formula & method & remark & result \\
\hline
Immm LiC(011) on I-42d CuGaS2(110) & r²SCAN+rVV10 with HSE06 band edges & - & valence band step from CuGaS2 to LiC -2.48 eV; conduction band step from CuGaS2 to LiC -0.0208 eV \\
Ibam Ba2ZnAs2(110) on C2/c GdNbO4(22-1), fit 2 & r²SCAN+rVV10 with HSE06 band edges & 4f levels left out & valence band step from GdNbO4 to Ba2ZnAs2 4.32 eV; conduction band step from GdNbO4 to Ba2ZnAs2 0.251 eV \\
ZnGa2O4(110)/cubic CdSe(110) stack & r²SCAN+rVV10 with HSE06 band edges & - & valence band step from CdSe to ZnGa2O4 -2.15 eV; conduction band step from CdSe to ZnGa2O4 0.876 eV \\
Fm-3m AgCl(100) on Cmc21 Bi2SiO5(100) & r²SCAN+rVV10 with HSE06 band edges & - & valence band step from Bi2SiO5 to AgCl 1.32 eV; conduction band step from Bi2SiO5 to AgCl -0.0599 eV \\
cubic SrZrO3(100)/SnO(001) stack & r²SCAN+rVV10 with HSE06 band edges & - & valence band step from SnO to SrZrO3 -1.90 eV; conduction band step from SnO to SrZrO3 2.71 eV \\
Fm-3m CoO(100) on R-3m CuCrO2(1-102) & r²SCAN+rVV10 with HSE06 band edges & - & valence band step from CuCrO2 to CoO -0.0891 eV; conduction band step from CuCrO2 to CoO 0.264 eV \\
CaO2H2(0001)/AgGaTe2(101) stack & r²SCAN+rVV10 with HSE06 band edges & - & valence band step from AgGaTe2 to CaO2H2 -1.04 eV; conduction band step from AgGaTe2 to CaO2H2 4.04 eV \\
Ba2TiO4(10-1)/Si(110) stack & r²SCAN+rVV10 with HSE06 band edges & - & valence band step from Si to Ba2TiO4 -3.53 eV; conduction band step from Si to Ba2TiO4 1.11 eV \\
GaS(0001)/TiO2(100) (P42/mnm) stack, coincidence cell 3 & r²SCAN+rVV10 with HSE06 band edges & - & valence band step from TiO2 to GaS 2.37 eV; conduction band step from TiO2 to GaS 1.27 eV \\
AlN(10-10)/LaYO3(110) stack & r²SCAN+rVV10 with HSE06 band edges & - & valence band step from LaYO3 to AlN 0.597 eV; conduction band step from LaYO3 to AlN -0.114 eV \\
MnTiO3(10-14)/Ba2ZrS4(001) stack & r²SCAN+rVV10 with HSE06 band edges & - & valence band step from Ba2ZrS4 to MnTiO3 -0.489 eV; conduction band step from Ba2ZrS4 to MnTiO3 1.51 eV \\
Cmce BaSiN2(010) on F-43m ZnS(110) & r²SCAN+rVV10 with HSE06 band edges & - & valence band step from ZnS to BaSiN2 3.04 eV; conduction band step from ZnS to BaSiN2 3.77 eV \\
Si2N2O(110)/TeO3(01-12) stack & r²SCAN+rVV10 with HSE06 band edges & - & valence band step from TeO3 to Si2N2O 0.579 eV; conduction band step from TeO3 to Si2N2O 4.08 eV \\
P63mc ZnO(11-20) on Cmcm InPO4(011) & r²SCAN+rVV10 with HSE06 band edges & - & valence band step from InPO4 to ZnO 1.65 eV; conduction band step from InPO4 to ZnO -0.361 eV \\
Rb2Se3(110)/La3TaO7(110) stack & r²SCAN+rVV10 with HSE06 band edges & - & valence band step from La3TaO7 to Rb2Se3 0.808 eV; conduction band step from La3TaO7 to Rb2Se3 -2.58 eV \\
P42/mnm GeO2(100) on P21/c ZrO2(110) & r²SCAN+rVV10 with HSE06 band edges & - & valence band step from ZrO2 to GeO2 -0.735 eV; conduction band step from ZrO2 to GeO2 -2.19 eV \\
KNdS2(10-14)/Ge(110) stack & r²SCAN+rVV10 with HSE06 band edges & 4f levels left out & valence band step from Ge to KNdS2 -2.29 eV; conduction band step from Ge to KNdS2 0.110 eV \\
KTaO3(110)/GaAs(110) stack & r²SCAN+rVV10 with HSE06 band edges & - & valence band step from GaAs to KTaO3 -3.69 eV; conduction band step from GaAs to KTaO3 -1.57 eV \\
Tb2O2Te(103)/InP(110) stack & r²SCAN+rVV10 with HSE06 band edges & 4f levels left out & valence band step from InP to Tb2O2Te 0.107 eV; conduction band step from InP to Tb2O2Te 0.490 eV \\
CaCO3(10-14)/rhombohedral Al2O3(11-23) stack & r²SCAN+rVV10 with HSE06 band edges & - & valence band step from Al2O3 to CaCO3 1.10 eV; conduction band step from Al2O3 to CaCO3 0.0407 eV \\
Ga2Se3(010)/HgF2(110) stack & r²SCAN+rVV10 with HSE06 band edges & - & valence band step from HgF2 to Ga2Se3 2.20 eV; conduction band step from HgF2 to Ga2Se3 1.77 eV \\
MgO(100)/Mg2NF(001) stack & r²SCAN+rVV10 with HSE06 band edges & - & valence band step from Mg2NF to MgO -1.46 eV; conduction band step from Mg2NF to MgO 1.56 eV \\
Rb2PtCl6(110)/BaSnO3(110) stack & r²SCAN+rVV10 with HSE06 band edges & - & valence band step from BaSnO3 to Rb2PtCl6 -0.519 eV; conduction band step from BaSnO3 to Rb2PtCl6 -0.0885 eV \\
Dy2O3(110)/BP(110) stack & r²SCAN+rVV10 with HSE06 band edges & 4f levels left out & valence band step from BP to Dy2O3 -2.47 eV; conduction band step from BP to Dy2O3 1.07 eV \\
AgIn5Se8(001)/BaSnO3(100) stack & r²SCAN+rVV10 with HSE06 band edges & - & valence band step from BaSnO3 to AgIn5Se8 0.561 eV; conduction band step from BaSnO3 to AgIn5Se8 -0.842 eV \\
HfS3(001)/KF(100) stack & r²SCAN+rVV10 with HSE06 band edges & - & valence band step from KF to HfS3 1.33 eV; conduction band step from KF to HfS3 -5.14 eV \\
NaCl(110)/Cu3VS4(110) stack, coincidence cell 2 & r²SCAN+rVV10 with HSE06 band edges & - & valence band step from Cu3VS4 to NaCl -2.82 eV; conduction band step from Cu3VS4 to NaCl 1.86 eV \\
hexagonal ZnS(10-10) [4H polytype]/TlBiS2(01-12) stack & r²SCAN+rVV10 with HSE06 band edges & - & valence band step from TlBiS2 to ZnS -1.03 eV; conduction band step from TlBiS2 to ZnS 2.02 eV \\
C2/c BiVO4(11-1) on I4/mcm CsN3(100) & r²SCAN+rVV10 with HSE06 band edges & - & valence band step from CsN3 to BiVO4 -0.240 eV; conduction band step from CsN3 to BiVO4 -2.50 eV \\
Cu2CdGeTe4(001)/InP(110) stack & r²SCAN+rVV10 with HSE06 band edges & - & valence band step from InP to Cu2CdGeTe4 0.803 eV; conduction band step from InP to Cu2CdGeTe4 -0.0536 eV \\
CsH(100)/CuGaS2(110) stack & r²SCAN+rVV10 with HSE06 band edges & - & valence band step from CuGaS2 to CsH 0.964 eV; conduction band step from CuGaS2 to CsH 2.00 eV \\
Fd-3m MgAl2O4(111) on R-3m AgScO2(0001) & r²SCAN+rVV10 with HSE06 band edges & - & valence band step from AgScO2 to MgAl2O4 -0.614 eV; conduction band step from AgScO2 to MgAl2O4 3.13 eV \\